Calculated properties

Within Stillinger-Weber (force field), ZnCdSeTe in #156 (-1% equibiaxial strain in (11-20)) is found to have a volume of 27.7 Å³/atom. Within PBE+U, K3Fe2ZnF9 in P4/mmm is found to have a formation enthalpy of -2.81 eV atom⁻¹.